{"formula": "bixbyite indium sesquioxide", "case": "P in an interstitial position, defect charge +5, concentration 1e20 cm⁻³, carrier-phonon scattering not included", "xc": "PBEsol (partly with r²SCAN force constants) + T-matrix and Boltzmann transport", "remark": "the same calculation in r2SCAN missed its lab check on dopants that give free carriers; the defect's scattering is probably a little low; rough, as an atom is too loosely held to be harmonic", "avg. phonon-defect scattering rate (ΔIFC only, f = 0.5 THz) [ns⁻¹]": 16, "avg. phonon-defect scattering rate (ΔIFC only, f = 1 THz) [ns⁻¹]": 230, "avg. phonon-defect scattering rate (ΔIFC only, f = 1.5 THz) [ns⁻¹]": 200, "avg. phonon-defect scattering rate (ΔIFC only, f = 2 THz) [ns⁻¹]": 240, "avg. phonon-defect scattering rate (ΔIFC only, f = 3 THz) [ns⁻¹]": 220, "avg. phonon-defect scattering rate (ΔIFC only, f = 4 THz) [ns⁻¹]": 210}
{"formula": "heavily doped AlAs (F-43m) with 1.56% substitution of As by C ([C] = 3.4×10²⁰ cm⁻³)", "case": "periodic dopants in charge state q = 0, undoped lattice parameters from r2SCAN, w/o SOC", "xc": "r2SCAN", "remark": "not checked against measurements", "impurity scattering potential for holes (rms matrix element times cell volume) at q = 0.48 Å⁻¹ and 0.13 eV from the valence band edge [eV Å³]": 6}
{"formula": "magnesia", "sg": "Fm-3m", "case": "pair made of an O vacancy and a Ti-for-Mg substitution, charge 0, spin 1, about C4v symmetry, nucleus: Ti with 5 O at 2.14 to 2.27 Å, part of the defect and with the most spin", "xc": "DD-PBE0 on HSE06 geometries", "remark": "transition-metal guests' couplings missed their lab check; the orbital term is left out, and may be large", "A_dip(⁴⁷Ti) (A∥ = A_iso + 2A_dip) [MHz]": -7.50}
{"formula": "wet-etch step in which water cleaves the Zr-O bond of Zr(OSiH3)2(OH)-OSiH3 (cluster model of Zr silicate)", "case": "microsolvated by 3 additional waters, hydrolysis in pure water", "xc": "LC-ωPBE-D3(BJ)/SMD//B3LYP-D4", "remark": "this method missed its lab check; the change with temperature is unreliable; the metal has fewer neighbors than in many solids, so may react far more easily than its film; the metal may hold too few waters; ωB97M-V's barriers on metals are below measured ones; forms with a further bridge, which can be much lower, were left out", "log10 of the per-bond transition state theory rate in s⁻¹ at 80 °C in pure H2O": 5.7, "log10 of the per-bond transition state theory rate in s⁻¹ at 160 °C in pure H2O": 6.9}